Simulation summary

When O migration by the interstitial mechanism in Au in Fm-3m (under 1 bar each of H2O and H2, as if the solution stayed dilute and no compound formed) is calculated with RPBE + harmonic transition-state theory on rescaled r2SCAN geometries and vibrations (remark: the same calculation in r2SCAN missed its lab check on diffusivities), the log10 P (permeability in atoms/m/s, T = 100 °C) is -35.7, the log10 P (permeability in atoms/m/s, T = 400 °C) is -10.5 and the log10 P (permeability in atoms/m/s, T = 800 °C) is 1.3.
We ran r2SCAN + harmonic transition-state theory on C_i diffusion in trinickel aluminide (Ni3Al) in Pm-3m (CH4 and H2 partial pressures of 1 bar each, dilute-solution approximation, compound formation neglected) (remark: not checked against measurements; run without spin, though r2SCAN would give the crystal moments) and found that its log10 P (permeability in atoms/m/s, T = 100 °C) is -18.1.